crystal; space group; case; theory; remark; result
Al2 Ga1 N3; Imm2; (010)-oriented surface, film thickness 14.1 Å; PBE+D3(BJ); -; E_surf 2.71 J m-2
OsSe2; Pa-3; (001) surface, 11.9 Å film; PW91; doubtful: the gap is so narrow that the bands may be crossed or inverted; theoretical minimum vertical band gap 0.144 eV
NiAs-type SnCu; -; -; GGA-PBEsol; -; formation energy per atom -0.07 eV atom⁻¹
Li2PNO2; Cmc21; neutral N vacancy, 48-atom cell; PBE+D3; -; "total spin magnetic moment of the cell 1 Bohr magnetons; largest single-site spin moment (m_max) 0.286 Bohr magnetons"
α-cristobalite GeO2; P41212; (001) surface, 7.2 Å film; GGA-PBE; doubtful: it includes the strain energy of another functional's geometry; E_surf 1.36 J m-2
ThAgPO; -; (100) film, about 8 Å thick (on the ordered crystal's own axes), with Hf for the outermost Th; HSE; -; theoretical minimum vertical band gap 0.896 eV
Pb3S2Se; P-3m1; As substituting for S, 1 in 8; GGA-PBEsol; -; "lattice constant a 4.185 Å; c lattice constant 10.41 Å; average nearest-neighbor distance at the 6-coordinate dopant site 2.938 Å; volume change per atom -0.603 %"
Al2 Ga1 In2 N5; R3m; neutral indium-on-aluminum antisite defect (site 1 of 2), 30-atom cell, μi = μi(pure element); AM05; -; defect formation energy 2.56 eV